Calculated properties

polar orthorhombic (Pca21) HfO2 with Gd on 6.25% of the cation sites and Nb on 6.25% of the cation sites, stress-free, one quasi-random Hf28Gd2Nb2O64 cell, single domain, axis 1 the long one and 3 along the polarization as counted from fluorite / r2SCAN+rVV10 (remark: not checked against measurements) / C44: 94 GPa / C55: 93 GPa / C66: 134 GPa
polar orthorhombic (Pca21) Hf0.5Zr0.5O2 with Ca on 6.25% of the cation sites and compensating vacancies on 3.12% of the O sites, (111) film at +2% biaxial strain, one quasi-random Hf15Zr15Ca2O62 cell, single domain, axis 1 the long one and 3 along the polarization as counted from fluorite / DFT-r2SCAN (remark: not checked against measurements) / C44: 71 GPa / C55: 49 GPa / C66: 81 GPa
Pca21-phase ZrO2 with Si on 6.25% of cation sites, the Si dopants taking adjacent cation planes normal to the polar phase's c axis in succession, at zero stress, Zr30Si2O64 supercell without domain walls, tensor axes: 1 long axis, 3 along P (P = 0 in fluorite) / DFT-r2SCAN (remark: not checked against measurements) / C44: 72 GPa / C55: 45 GPa / C66: 90 GPa
yttrium- and titanium-doped Pca2_1 ZrO2 with the two dopants on 6.25% and 3.12% of the cation sites respectively and 1.56% of the O sites vacant for charge compensation, 0 GPa, Zr29Y2TiO63 quasirandom supercell, single configuration, single domain, 1-axis on the long axis, 3-axis on the polarization vector as defined from cubic fluorite / DFT (LDA) (remark: not checked against measurements) / C44: 77 GPa / C55: 80 GPa / C66: 114 GPa
polar Pca2₁ ZrO2 with cation-site fractions of 12.5% Y and 6.25% Mo, 0 GPa, Zr26Y4Mo2O64 quasirandom supercell, single configuration, single domain, 1-axis on the long axis, 3-axis on the polarization vector as defined from cubic fluorite / DFT-PBEsol (remark: not checked against measurements) / C44: 74 GPa / C55: 66 GPa / C66: 99 GPa
Ge-doped polar orthorhombic Hf0.5Zr0.5O2 (Pca2₁) with Ge on 6.25% of cation sites, Hf15Zr15Ge2O64 SQS (one configuration), (111) film, in-plane strain +1% biaxial, single domain, long axis labelled 1, polarization axis labelled 3 with its sense taken from the fluorite parent / r2SCAN+rVV10 (remark: not checked against measurements) / C44: 84 GPa / C55: 57 GPa / C66: 102 GPa
polar orthorhombic Hf0.5Zr0.5O2 (space group 29) with cation-site Sc at 6.25% and compensating O vacancies on 1.56% of the O sublattice, Hf15Zr15Sc2O63 SQS (one configuration), (001) film, in-plane strain +3% biaxial, single domain, long axis labelled 1, polarization axis labelled 3 with its sense taken from the fluorite parent / DFT-PBEsol (remark: not checked against measurements) / C44: 72 GPa / C55: 48 GPa / C66: 81 GPa
polar orthorhombic (Pca21) Hf0.5Zr0.5O2 with Ba on 3.12% of the cation sites and compensating vacancies on 1.56% of the O sites, (111) film at +2% biaxial strain, one quasi-random Zr16Hf15BaO63 cell, single domain, axis 1 the long one and 3 along the polarization as counted from fluorite / DFT-r2SCAN (remark: not checked against measurements) / C44: 80 GPa / C55: 58 GPa / C66: 96 GPa
polar orthorhombic ZrO2 (space group 29) with cation-site Al at 6.25% and compensating O vacancies on 1.56% of the O sublattice, Zr30Al2O63 SQS (one configuration), (111) film, in-plane strain +2% biaxial, single domain, long axis labelled 1, polarization axis labelled 3 with its sense taken from the fluorite parent / DFT-PBEsol (remark: not checked against measurements) / C44: 64 GPa / C55: -59 GPa / C66: 69 GPa
polar orthorhombic (Pca21) HfO2 with Ti on 12.5% of the cation sites, (111) film at +2% biaxial strain, one quasi-random Hf28Ti4O64 cell, single domain, axis 1 the long one and 3 along the polarization as counted from fluorite / DFT (LDA) (remark: not checked against measurements) / C44: 81 GPa / C55: 62 GPa / C66: 117 GPa
polar orthorhombic ZrO2 (space group 29) with cation-site Sc at 6.25% and compensating O vacancies on 1.56% of the O sublattice, Zr30Sc2O63 SQS (one configuration), (001) film, in-plane strain +3% biaxial, single domain, long axis labelled 1, polarization axis labelled 3 with its sense taken from the fluorite parent / r2SCAN+rVV10 (remark: not checked against measurements) / C44: 72 GPa / C55: 47 GPa / C66: 78 GPa
Pca2₁ Hf0.5Zr0.5O2 with 3.12% Gd on cation sites and 1.56% F on anion sites, 0 GPa, Zr16Hf15GdO63F quasirandom supercell, single configuration, single domain, 1-axis on the long axis, 3-axis on the polarization vector as defined from cubic fluorite / DFT-PBEsol (remark: not checked against measurements) / C44: 84 GPa / C55: 85 GPa / C66: 122 GPa
lanthanum- and cerium-doped Pca2_1 Hf0.5Zr0.5O2 with the two dopants on 6.25% and 3.12% of the cation sites respectively and 1.56% of the O sites vacant for charge compensation, 0 GPa, Zr15Hf14La2CeO63 quasirandom supercell, single configuration, single domain, 1-axis on the long axis, 3-axis on the polarization vector as defined from cubic fluorite / DFT-HSE06 (remark: not checked against measurements) / C44: 85 GPa / C55: 68 GPa / C66: 105 GPa
polar orthorhombic Hf0.5Zr0.5O2 (space group 29) with cation-site Ca at 3.12% and compensating O vacancies on 1.56% of the O sublattice, Zr16Hf15CaO63 SQS (one configuration), (001) film, in-plane strain +3% biaxial, single domain, long axis labelled 1, polarization axis labelled 3 with its sense taken from the fluorite parent / r2SCAN+rVV10 (remark: not checked against measurements) / C44: 77 GPa / C55: 47 GPa / C66: 84 GPa
polar orthorhombic (Pca21) ZrO2 with Sb on 6.25% of the cation sites and compensating vacancies on 1.56% of the O sites, stress-free, one quasi-random Zr30Sb2O63 cell, single domain, axis 1 the long one and 3 along the polarization as counted from fluorite / DFT-HSE06 (remark: not checked against measurements) / C44: 85 GPa / C55: 76 GPa / C66: 108 GPa
polar orthorhombic HfO2 (space group 29) with cation-site Ca at 3.12% and compensating O vacancies on 1.56% of the O sublattice, Hf31CaO63 SQS (one configuration), (111) film, in-plane strain -2% biaxial, single domain, long axis labelled 1, polarization axis labelled 3 with its sense taken from the fluorite parent / DFT-r2SCAN (remark: not checked against measurements) / C44: 94 GPa / C55: 92 GPa / C66: 132 GPa
HfO2:Zr in the polar orthorhombic phase at 50% cation substitution, the dopants filling adjacent (010) cation planes in turn, at zero stress, Hf16Zr16O64 supercell without domain walls, tensor axes: 1 long axis, 3 along P (P = 0 in fluorite) / DFT-HSE06 (remark: not checked against measurements) / C44: 95 GPa / C55: 88 GPa / C66: 130 GPa
polar orthorhombic (Pca21) Hf0.5Zr0.5O2 with Ga on 18.8% of the cation sites and compensating vacancies on 4.69% of the O sites, stress-free, one quasi-random Hf13Zr13Ga6O61 cell, single domain, axis 1 the long one and 3 along the polarization as counted from fluorite / DFT (LDA) (remark: not checked against measurements) / C44: 74 GPa / C55: 55 GPa / C66: 91 GPa
polar orthorhombic Hf0.5Zr0.5O2 (space group Pca2₁), Hf16Zr16O64 SQS (one configuration), (111) film, in-plane strain -2% biaxial, single domain, long axis labelled 1, polarization axis labelled 3 with its sense taken from the fluorite parent / DFT (LDA) (remark: not checked against measurements) / C44: 95 GPa / C55: 107 GPa / C66: 147 GPa
polar orthorhombic Hf0.5Zr0.5O2 (space group 29) with cation-site Gd at 6.25% and compensating O vacancies on 1.56% of the O sublattice, Hf15Zr15Gd2O63 SQS (one configuration), (111) film, in-plane strain -1% biaxial, single domain, long axis labelled 1, polarization axis labelled 3 with its sense taken from the fluorite parent / DFT (LDA) (remark: not checked against measurements) / C44: 86 GPa / C55: 88 GPa / C66: 124 GPa
polar orthorhombic HfO2 (space group 29) with cation-site Ba at 3.12% and compensating O vacancies on 1.56% of the O sublattice, Hf31BaO63 SQS (one configuration), (001) film, in-plane strain -3% biaxial, single domain, long axis labelled 1, polarization axis labelled 3 with its sense taken from the fluorite parent / DFT (LDA) (remark: not checked against measurements) / C44: 98 GPa / C55: 107 GPa / C66: 150 GPa
anion-doped polar o-ZrO2 with 3.12% of the anion sites occupied by N and 1.56% of the O sites vacant as charge compensation, at zero stress, Zr32O61N2 supercell without domain walls, tensor axes: 1 long axis, 3 along P (P = 0 in fluorite) / DFT-HSE06 (remark: not checked against measurements) / C44: 85 GPa / C55: 79 GPa / C66: 113 GPa
polar orthorhombic Hf0.5Zr0.5O2 (space group 29) with cation-site Sr at 3.12% and compensating O vacancies on 1.56% of the O sublattice, Zr16Hf15SrO63 SQS (one configuration), (001) film, in-plane strain -3% biaxial, single domain, long axis labelled 1, polarization axis labelled 3 with its sense taken from the fluorite parent / DFT-PBEsol (remark: not checked against measurements) / C44: 87 GPa / C55: 94 GPa / C66: 135 GPa
polar orthorhombic Hf0.5Zr0.5O2 (space group 29) with cation-site Mg at 3.12% and compensating O vacancies on 1.56% of the O sublattice, Zr16Hf15MgO63 SQS (one configuration), (111) film, in-plane strain -1% biaxial, single domain, long axis labelled 1, polarization axis labelled 3 with its sense taken from the fluorite parent / DFT-PBEsol (remark: not checked against measurements) / C44: 82 GPa / C55: 84 GPa / C66: 119 GPa
polar orthorhombic (Pca21) Hf0.75Zr0.25O2 with uncompensated vacancies on 1.56% of the O sites, stress-free, one quasi-random Hf24Zr8O63 cell, single domain, axis 1 the long one and 3 along the polarization as counted from fluorite / DFT (LDA) (remark: not checked against measurements) / C44: 93 GPa / C55: 99 GPa / C66: 141 GPa
Pca2₁ HfO2 with 6.25% Ta on cation sites and 3.12% N on anion sites, 0 GPa, Hf30Ta2O62N2 quasirandom supercell, single configuration, single domain, 1-axis on the long axis, 3-axis on the polarization vector as defined from cubic fluorite / DFT (LDA) (remark: not checked against measurements) / C44: 96 GPa / C55: 101 GPa / C66: 143 GPa
polar orthorhombic (Pca21) HfO2 with Gd on 12.5% of the cation sites and compensating vacancies on 3.12% of the O sites, (001) film at 0% biaxial strain, one quasi-random Hf28Gd4O62 cell, single domain, axis 1 the long one and 3 along the polarization as counted from fluorite / DFT (LDA) (remark: not checked against measurements) / C44: 78 GPa / C55: 67 GPa / C66: 106 GPa
polar orthorhombic ZrO2 (space group 29) with cation-site B at 12.5% and compensating O vacancies on 3.12% of the O sublattice, 0 GPa, Zr28B4O62 quasirandom supercell, single configuration, single domain, 1-axis on the long axis, 3-axis on the polarization vector as defined from cubic fluorite / r2SCAN+rVV10 (remark: not checked against measurements; the polar phase is strongly distorted) / C44: 59 GPa / C55: 59 GPa / C66: 66 GPa
polar Pca2₁ ZrO2 with cation-site fractions of 12.5% La and 12.5% Ta, 0 GPa, Zr24La4Ta4O64 quasirandom supercell, single configuration, single domain, 1-axis on the long axis, 3-axis on the polarization vector as defined from cubic fluorite / DFT-PBEsol (remark: not checked against measurements; the polar phase is strongly distorted) / C44: 57 GPa / C55: 17 GPa / C66: 61 GPa
polar orthorhombic HfO2 (space group 29) with cation-site Mg at 3.12% and compensating O vacancies on 1.56% of the O sublattice, 0 GPa, Hf31MgO63 quasirandom supercell, single configuration, single domain, 1-axis on the long axis, 3-axis on the polarization vector as defined from cubic fluorite / DFT-r2SCAN (remark: not checked against measurements) / C44: 90 GPa / C55: 84 GPa / C66: 125 GPa
Ce-doped polar orthorhombic HfO2 (Pca2₁) with Ce on 6.25% of cation sites, 0 GPa, Hf30Ce2O64 quasirandom supercell, single configuration, single domain, 1-axis on the long axis, 3-axis on the polarization vector as defined from cubic fluorite / DFT-r2SCAN (remark: not checked against measurements) / C44: 94 GPa / C55: 87 GPa / C66: 128 GPa
polar Pca2₁ HfO2 with cation-site fractions of 12.5% Gd and 12.5% Ta, 0 GPa, Hf24Gd4Ta4O64 quasirandom supercell, single configuration, single domain, 1-axis on the long axis, 3-axis on the polarization vector as defined from cubic fluorite / DFT (LDA) (remark: not checked against measurements) / C44: 90 GPa / C55: 92 GPa / C66: 133 GPa